Simulation summary

* interstitial O in amorphous Ga-Zn oxide (Ga:Zn = 1:2), mean over sites: HSE06 (relaxed in HSE06) (remark: a learned potential made the glass; not checked against measurements, and a related check on crystals missed) effective electron–electron correlation energy U -0.67 eV
* In-Ga-Zn oxide (amorphous, 2:3:1 metal atomic ratio), Ga atom (bonded to 4 O at 1.84 to 1.88 Å) (the lower in coupling of 2 such), defect-free, quenched sample 7: r²SCAN with semicore states (remark: such values missed their lab check; a learned potential made the glass) ⁷¹Ga quadrupolar coupling constant C_Q -17.5 MHz